Calculated properties

monoclinic HfO₂, substitutional Ca impurity at the Hf site complexed with a substitutional Nb impurity at the Hf site, charge 0, spin 1/2, about C1 symmetry, nucleus: O with 3 Hf at 2.04 to 2.19 Å, 2.79 Å from the atom with the most spin by PBEsol on HSE06 geometries (remark: this charge is never the stable one; the sign means little, as η is near 1) → ¹⁷O quadrupole coupling constant 1.16 MHz
hydroxylated (0001) surface of α-Al₂O₃ with a bridging OH density of 15.3 nm⁻², O atom (in C3H7AlO; bonded to C and Al) of the adsorbed product of the step O-H* + O-AlMe(OiPr)* → (O)2Al(OiPr)* + CH4 (earlier: AlMe2(OiPr) monomer binds at O-H and loses Me as CH4), coverage 0.73 per nm² by PBEsol ΔSCF on r2SCAN+rVV10 geometries (remark: not checked against measurements; the product may have lower forms) → ΔBE(O 1s) vs. O bonded to C and Al in AlMe2(OiPr)(g) -2.02 eV
bare iridium (111) substrate, band of the bend of CH bonded to two C and Ir (the 5th highest in wavenumber of 5 such; 3 modes per cell) at the reacting site before the step C5H5* + H* → CpH (earlier: CpH dissociates at a bond to H), 1.0 nm² cell by r2SCAN+rVV10 (remark: such values missed their lab check in r2SCAN+rVV10) → intensity-weighted ⟨ν̃_harm⟩ 840 cm^-1, harmonic band position after H → D exchange 600 cm^-1
intergranular carbon diffusion along the Σ3(112)[1-10] symmetrical tilt boundary in fcc rhodium by GGA-PBEsol (remark: the same calculation in r2SCAN missed its lab check) → energy penalty for substitutional occupancy by C relative to its most stable state there 1.24 eV, relative stability of the C interstitial (energy above the lowest-energy C state there) 0.00 eV
diamond cubic Si, Bi substitutional complexed with a Zn substitutional, charge 0, spin 1/2, about Cs symmetry, nucleus: Bi with 3 Si at 2.61 to 2.63 Å and 1 Zn at 2.66 Å, part of the defect, 3.82 Å from the atom with the most spin by HSE (remark: probably depends on the cell's size; rough, as it's sensitive to the k-mesh; the isotropic part lacks core polarization) → A_iso(²⁰⁹Bi) -78.3 MHz, b for ²⁰⁹Bi (A∥ = a + 2b) 9.07 MHz
the reaction SiH2Cl2* → SiHCl2* + H* on Si-terminated IrSi(011) (axes b < a < c) precovered with 8.9 Cl per nm², 1.57 nm² cell by RPBE//rev-vdW-DF2 (remark: the layer rearranges into a higher form than its reference, and a lower one may exist; an adsorbed state may be short-lived) → activation energy of the reverse reaction from the separately adsorbed products 1.25 eV
amorphous In-Ga-Zn oxide (In:Ga:Zn = 2:3:1), O atom (of a hydroxyl; neighbours Ga at 2.10 Å (which has 6 O), In at 2.29 Å (6 O), Zn at 2.32 Å (5 O); H at 0.989 Å; 0.99 Å from the defect) at interstitial H (charge +1; as a hydroxyl; nearest metals Ga at 2.5 Å, Zn at 2.6 Å, Zn at 2.8 Å, In at 2.9 Å and In at 2.9 Å) by r2SCAN with half a core hole (remark: such values missed their lab check; a learned potential made the glass) → E_onset(with defect) − E_onset(without defect) for the same atom's O K-edge absorption 2.01 eV, shift of the intensity-weighted mean energy of the O K-edge absorption vs. the same atom with the defect absent 0.97 eV
layered hexagonal (held flat) GaN with Mg on 8.33% of the cation sites and Si on 8.33% of the cation sites, clamped to the wurtzite phase's (0001) plane at -2% biaxial strain, one quasi-random Ga40Mg4Si4N48 cell by r²SCAN (remark: not checked against measurements) → energy relative to the wurtzite film 633.5 meV per formula unit
reaction MoCp2Cl2* → MoCpCl2* + (Cp)* on Mo(110) precovered with 3.4 C2H5 per nm², 1.75 nm² cell by optB88-vdW//rev-vdW-DF2 (remark: the same calculation in rev-vdW-DF2 missed its lab check on clean surfaces' barriers; an adsorbed state may be short-lived; it may split as it lands; only an estimate, as no saddle converged) → barrier height from the adsorbed reactant to the transition state 0.79 eV
bare h-La₂O₃(0001), O atom (bonded to H and C, and to La of the surface) of intact adsorbed acetic acid, coverage 0.83 per nm² by r2SCAN ΔSCF on r2SCAN+rVV10 geometries (remark: its lab check passed, but had no case like this; the substrate's O line converged slowly; at best metastable, as a reacted form is lower) → initial-state part of BE(O 1s) − BE(substrate O 1s) 2.07 eV
beta-Si₃N₄, substitutional Tc impurity at the Si site, net spin 0 μB at charge -3 and 1 μB at charge -4, in a metastable form at charge -4 by HSE (remark: one charge is never the lowest (negative U); an unsure charge correction; such values missed their lab check) → relaxation energy in charge state -3, from the equilibrium geometry of charge state -4 1.22 eV, Huang–Rhys factor S for relaxation in charge state -3 from the geometry of charge state -4 29, accepting-mode phonon energy ħΩ for charge state -3, along the -3/-4 configuration coordinate 37 meV, relaxation energy in charge state -4, from the equilibrium geometry of charge state -3 0.96 eV, Huang–Rhys factor S for relaxation in charge state -4 from the geometry of charge state -3 24, accepting-mode phonon energy ħΩ for charge state -4, along the -3/-4 configuration coordinate 34 meV
(110) face of zinc-blende ZnS covered with one H₂S per outermost zinc atom, with one in three molecules dissociated into SH and H, band of the S-H stretch of hydrogen-bonded SH2 bonded to Zn (the lower in wavenumber of 2 such; one mode per cell) at the reacting site before the step S-H* + MoO2Cl2 → S-MoO2Cl* + HCl, 1.2 nm² cell by GGA-PBEsol (remark: not checked against measurements; rough, from few k-points) → in-plane infrared intensity Ix + Iy per cell 2400 km/mol
otherwise H-covered Si(001)-2×1, reaction Ge2H5* + H* → GeH2* + GeH4(g) (elimination from an adsorbed fragment; the group's GeH3 leaves with the other site's H, and its Ge atom bonds to that site) at the two atoms of one dimer (Ge-Ge2H5 and Ge-H), 2.36 nm² cell by HSE06-D3(BJ)//r2SCAN+rVV10 with a CCSD(T) cluster correction (remark: not checked against measurements) → E_act from the largest minimum-to-saddle rise 2.70 eV
B1 MgO, substitutional Al impurity at the Mg site complexed with a substitutional Ti impurity at the Mg site, charge 0, spin 3/2, about C2v symmetry, nucleus: Ti with 6 O at 2.23 to 2.24 Å, part of the defect and with the most spin by DD-PBE0 on HSE06 geometries → net spin within the atom's Voronoi cell 2.270 electrons
Ge(111), with one H on each top Ge atom, etch step (*Ge)2GeCl2 + Cl(g) → (*Ge)GeCl3 + *Ge• (Cl• breaking the Ge-Ge back bond; once the site has reacted with 1 HCl), 1.25 nm² cell by r2SCAN+rVV10 (remark: its electronic state is in doubt) → zero-point energy correction to the activation barrier, measured from the initial state of the path -0.01 eV
α-quartz SiO₂, substitutional Hf impurity at the Si site complexed with a substitutional S impurity at the O site, charge +1, spin 1/2, about C1 symmetry, nucleus: S with 1 Si at 2.13 Å and 1 Hf at 2.74 Å, part of the defect and with the most spin by PBEsol on HSE06 geometries (remark: the isotropic part lacks core polarization) → ³³S Fermi contact hyperfine coupling 18.3 MHz, anisotropic ³³S hyperfine parameter b (A∥ = a + 2b) 78.1 MHz
polar Pca2_1 Hf₀.₅Zr₀.₅O₂(001) slab between two RuAl(110) electrodes held at the same potential, 8 cation planes thick, ordered alloy, CsCl-type RuAl strained to fit the film, abrupt single-domain model, polarization counted from cubic fluorite, with 1 O removed for each outermost cation at its top interface, polarized toward the top interface, planes counted from the interface that the polarization points away from by r2SCAN+rVV10 (remark: not checked against measurements) → cation ⟨q_Bader⟩ in cation layer 1 2.47 e, cation ⟨q_Bader⟩ in cation layer 2 2.67 e, cation ⟨q_Bader⟩ in cation layer 3 2.67 e, cation ⟨q_Bader⟩ in cation layer 4 2.67 e, cation ⟨q_Bader⟩ in cation layer 5 2.67 e, cation ⟨q_Bader⟩ in cation layer 6 2.67 e
the reaction Cu(P(CH3)3)(Cp)* → Cu(Cp)* + P(CH3)3* on Al-terminated θ-CuAl2(001) precovered with 6.0 C2H5 per nm², 1.83 nm² cell by harmonic transition-state theory on r2SCAN+rVV10//rev-vdW-DF2 (remark: the same calculation in rev-vdW-DF2 missed its lab check on clean surfaces' barriers; the surface itself rearranges; it may split as it lands; the layer rearranges into a higher form than its reference, and a lower one may exist; the search may have missed a lower arrangement of the layer; getting through the layer probably has a higher barrier; may be too fast, as any rise to the separated fragments isn't counted) → log10 of the forward rate constant in s⁻¹ at 200 °C -6.0, log10 of the forward rate constant in s⁻¹ at 300 °C -3.0, log10 of the forward rate constant in s⁻¹ at 400 °C -0.8
the aqueous cleavage of the Si-N bond of SiCl(OH)2-NHSiH3 (a cluster model of nitride with leftover Cl) by HF with H3PO4, 3 further explicit waters, etchant at 1 mol/L, its parts already together, an alternative to the lowest path found, associative path by PBE0-D3(BJ)/SMD//B3LYP-D4 (remark: this method missed its lab check; ωB97M-V's Si-N barriers are far below those from measured etch rates) → Gibbs free energy barrier at 25 °C (largest rise from the reactants or any preceding minimum) 51.2 kJ mol⁻¹
Mo₃Al (Pm-3n), vacancy-assisted Sb migration, starting from Sb on Mo's site and a vacancy of Mo, whose lowest pair has Sb moved to Al's site by optB86b-vdW on r2SCAN geometries (remark: the same calculation in r2SCAN missed its lab check; an upper bound) → activation energy of diffusion at a fixed vacancy concentration 1.90 eV
Ti occupying a lattice site of Si with additional H near the interface between a film of Si₄O₅N₂ and its Si(001) substrate, 3.1 Å into the Si from interface 1 by HISS (remark: one site in one model; not checked against measurements) → binding energy Eb referenced to an isolated H atom, positive for a bound state, with the defect charge unchanged at 0 2.38 eV, binding energy Eb referenced to an isolated H atom, positive for a bound state, with the defect charge unchanged at -1 1.93 eV, dissociation energy to release a free H atom with the Fermi level at the VBM of Si (positive if bound) 2.38 eV, energy required to remove H as a free atom with EF at the center of the Si bandgap 2.38 eV, binding energy relative to an isolated H atom with the Fermi level at the Si conduction band minimum (positive = bound) 1.93 eV
zinc-blende GaP (F-43m), Cd on Ga's site next to Si on Ga's site, in its lowest form at each charge by DD-r2SCAN (remark: not checked against measurements) → Ω_rel at q = 0 5.0 Å^3, lowest (most negative or least positive) strain derivative of the formation energy among defect orientations, (001) biaxial tension, q = 0 -40 meV/%, biaxial strain coefficient of the defect formation energy ((001) plane, tensile positive), highest value over all orientations, charge state 0 -29 meV/%, strain sensitivity of the defect formation energy under [110] uniaxial tensile stress, signed minimum over orientations (q = 0) -21 meV/%, dE_f/dε for uniaxial stress ∥ [110] (ε > 0 in tension, q = 0, max. over orientations) -13 meV/%
a (001) superlattice of anatase TiO2 and SnO2, 2 and 1 cation planes in turn, stress-free, space group I41/amd, the ideal anatase cell's axes a ≤ b by GGA-PBEsol (remark: not checked against measurements) → length of lattice vector a 3.820 Å, unit cell parameter b 3.820 Å, unit cell parameter c 10.027 Å, volume per formula unit 36.58 Å^3
HfZrO₄ (P-1), substitutional Ba impurity at the Zr site, an ordered alloy by r²SCAN → unpaired electron count at charge +4 0.0, unpaired electron count at charge 0 0.0, unpaired electron count at charge -1 1, unpaired electron count at charge -2 0.0